According to r2SCAN, tetragonal Ta2Ni2Pt (space group No. 139) has a formation energy per atom of -0.3 eV per atom. At the BEEF-vdW, on RPBE's structures level, trigonal Co3Al2Ge4(0001) surface (space group No. 164) (slab: large) shows a BEEF-vdW-computed energy of adsorption for COOH of -0.38 eV, a BEEF-vdW-computed energy of adsorption for HCOO of -0.85 eV and an E_ads(COOH) − E_ads(HCOO) (BEEF-vdW) of 0.47 eV.